DFT results

| compound | space group | method | result | experiment |
|---|---|---|---|---|
| CaV2O5 | Pmmn, no. 59 | spin-polarised G₀W₀@HSE06 (with PBEsol+U's spin-orbit coupling added) | CBM spin splitting (G0W0+SOC, HSE06 starting point) 0.00 eV; Eg (HSE06+G0W0+SOC) 3.99 eV; separation between the CBM and the lowest empty d state in spin-orbit-corrected one-shot GW starting from HSE06 0.00 eV | - |
| wurtzite zinc sulphide | - | DD-r2SCANH with spin-orbit coupling | computed band gap 4.00 eV | band gap = 3.91 eV (2H, 2 K, gap at Gamma) |
| ZrTa2N | P4/nmm, no. 129 | DFT-r2SCAN | bulk modulus B0 216 GPa | - |
| Ti3TaAl2C2 | P3m1, no. 156 | DFT-r2SCAN | elastic shear modulus 130 GPa; Young's modulus 307 GPa | - |